DFT results

At the optB88-vdW level, CaBGeN in P4/nmm shows a formation energy of -0.7 eV/atom.

At the PBE level, TiMoC in I-4m2 (-1% (001) biaxial strain) shows a lattice constant a of 4.224 Å, a lattice constant c of 8.653 Å, a density of 6.704 g/cm³, a mean distance to the nearest neighbour of 2.056 Å, a shortest distance from Mo to its first shell of neighbours of 2.012 Å and a longest distance from Mo to its first shell of neighbours of 2.117 Å.

According to PBE, an atomically thin sheet of ordered NbSe1.5Te0.5 has a formation energy of -0.8 eV/atom.

At the PBEsol level, niobium(V) oxide in I4/mmm shows a mean electron effective mass of 0.37 m_e. When Nb2O5 (phase not stated) is measured, the electron mass is 3 m_e (density-of-states).